Task: estimate the MACE-MPA-0 (machine-learned potential) result for the (110) Ni<sub>2</sub>AgAl<sub>3</sub> surface (P4/mmm) (film thickness 8.1 Å).
Answer: specific surface energy 1.26 J m-2

Task: estimate the DFT-r2SCAN result for Ra incorporated on the Cs sublattice (Ra<sub>Cs</sub>) in CsNO<sub>2</sub> (P3<sub>1</sub>21) (1-in-9 replacement).
Answer: total magnetic moment per cell 1 μB and largest single-site spin moment (m<sub>max</sub>) 0.124 μB

Task: estimate the SCAN+rVV10 result for W<sub>2</sub>Si<sub>14</sub>GeC<sub>15</sub> (Cm).
Answer: electronic DOS in a window of about ±0.4 eV centered on the Fermi energy 0.153 states/eV per atom

Task: estimate the DFT-r2SCAN result for Ta substituting for Cu in CuCNS (P63mc) (1 in 8) (remark: doubtful: differences from other cells or methods may come from unequal k-meshes, smearings or other settings).
Answer: largest single-site spin moment (m<sub>max</sub>) 0.521 μB

Task: estimate the DFT-r2SCAN result for a (010)-oriented film of Au<sub>2</sub>Ag<sub>6</sub>Sb (thickness ≈ 13 Å, indices referred to the ordered cell).
Answer: electronic DOS in a window of about ±0.2 eV centered on the Fermi energy 0.321 states/eV per atom

Task: estimate the r2SCAN+rVV10 result for Ge<sub>2</sub>AlTaO<sub>6</sub> (R3).
Answer: reciprocal of the direction-averaged inverse hole effective mass 0.587 m_e

Q: What does DFT-PBEsol give for Sb incorporated on the Si sublattice (Sb<sub>Si</sub>) (4-fold site) in Ca<sub>2</sub>Ni<sub>4</sub>AlSi<sub>3</sub> (C222) (1-in-9 replacement)?
A: The electronic DOS in a window of about ±0.4 eV centered on the Fermi energy is 0.596 states/eV per atom.

Task: estimate the r2SCAN+D3(BJ) result for Sb12Se2Te21 (P1) (far pair) (remark: doubtful: it includes the strain energy of another functional's geometry).
Answer: defect–defect interaction energy (negative if attractive) -0.727 eV

Q: What does vdW-DF-cx give for ordered Y<sub>2</sub>Si<sub>2.5</sub>Ge<sub>0.5</sub> (C2/m) (remark: doubtful: it includes the strain energy of another functional's geometry)?
A: The ΔH<sub>mix</sub> relative to Y<sub>2</sub>Ge<sub>3</sub> (Immm) and Y<sub>2</sub>Si<sub>3</sub> (Immm) is 5.926 meV/atom.

Q: What does DFT-r2SCAN give for the (110) surface of Sr3Cu2In4 (C2/m) (8.6 Å film) (remark: doubtful: the cells may differ in a second way, such as a distortion that only some of them made, so their differences needn't come from the stated change)?
A: The vacuum work function is 3.15 eV.

Task: estimate the DFT-HSE06 result for a neutral N vacancy in Ba2IrAgN (P4/mmm) (30-atom cell).
Answer: electronic DOS in a window of about ±0.4 eV centered on the Fermi energy 0.377 states/eV per atom

Q: What does DFT-PBEsol give for a neutral Ga interstitial in YPdGa2Al4 (P4/mmm) (32-atom cell)?
A: The electronic DOS in a window of about ±0.4 eV centered on the Fermi energy is 0.269 states/eV per atom.